Calculated properties

HSE06 hybrid DFT predicts that LiAgScAlSe4 (I-4) has a directionally averaged hole effective mass (harmonic mean) of 2.136 m_0 and an alloy formation enthalpy from the I-4 parent compounds LiAgAl2Se4 and LiAgSc2Se4 of 3.212 meV/atom.

r2SCAN meta-GGA gives S_Ni[0] in nickel arsenide sulfide (P213) (24-atom supercell) a density of electronic states g(E) within roughly 0.4 eV on either side of the Fermi level of 0.468 states/eV per atom.

DFT (PBEsol) predicts that Bi2PtSe (R-3m) has a density of electronic states g(E) within roughly 0.2 eV on either side of the Fermi level of 0.489 states/eV per atom, a mean Fermi speed of 9.235 10⁵ m/s, a G_VRH of 22.13 GPa, a modulus of elasticity (Hill average) of 60.95 GPa, an elastic constant C11 of 104.3 GPa and an elastic constant C12 of 55.34 GPa.

HSE06 hybrid DFT gives In8SSe3 (Cm) a V/N of 26.5 Å3/atom.

BEEF-vdW gives Pb substituting for Al in CoAl2 (P4/mmm) (1 in 16) a density of electronic states g(E) within roughly 0.4 eV on either side of the Fermi level of 0.491 states/eV per atom.

r2SCAN meta-GGA predicts that the (100) FeIr2W surface (I4/mmm) (film 7.7 angstroms in thickness) has a magnetization M of 0.62 μB per atom.

PBEsol+DMFT gives Br_Cl in potassium hexachloromanganate(II) (Im-3m) (1/18 substitution) a largest local d moment surviving at long times in the paramagnet of 4.872 Bohr magnetons and a largest unscreened (instantaneous) d-shell local moment of 4.884 Bohr magnetons.

MS-B86bl gives Pt_Pd (site 2 of 3) in GaPd4Sn3Y2 (C222) (1/12 substitution) (remark: doubtful: it includes the strain energy of another functional's geometry) a substitution energy of -0.04 eV.

HSE06 hybrid DFT predicts that a neutral Sn-on-Co antisite (10-fold site) in HfCoSn (P-62c) (36-atom cell) has a density of electronic states g(E) within roughly 0.4 eV on either side of the Fermi level of 0.238 states/eV per atom.

HSE06 hybrid DFT predicts that CsLaS2 (R-3m) has a calculated energy gap of 3.36 eV.

PBEsol+DMFT predicts that Ni8Te (I4/mmm) has a largest local d moment surviving at long times in the paramagnet of 0.238 Bohr magnetons, a largest unscreened (instantaneous) d-shell local moment of 1.022 Bohr magnetons and a quasiparticle mass renormalisation of 1.976.

HSE06 hybrid DFT gives Ti_Hf (site 3 of 3) in Hf5N2 (P-1) (1/20 substitution) a substitution energy of 0.11 eV.